## HfGeSi2N4O2 [P1]
GW (G₀W₀@PBEsol) results
calculated band gap: 5.33 eV

## MoReSe4, ultrathin sheet
LDA results
work function: 4.51 eV

## CdGeO3 [R-3c], +1% biaxial strain in the (0001) plane
HSE06@PBE results
calculated band gap: 2.53 eV

## CsRbW4O12 [F-43m]
LAK results
remark: doubtful: it includes the strain energy of another functional's geometry
formation energy: -2.38 eV/atom

## ScNbVMo [Pm], +0.75% uniaxial strain along [100]
PW91 results
density of states within about 0.2 eV of the Fermi level: 1.290 states/eV per atom
mean Fermi velocity: 2.824 10⁵ m/s

## BaPbHf2O6 [P4/mmm], at 10 GPa
HSE06@PBE results
calculated smallest direct gap: 5.043 eV

## Ba2CuTe3 [P-6], at 4 GPa
PBE+D3(BJ) results
remark: doubtful
density of states at the Fermi level: 1.398 states/eV per atom

## CsBa2 [P6_3/mmc]
r²SCAN results
density of states within about 0.4 eV of the Fermi level: 1.420 states/eV per atom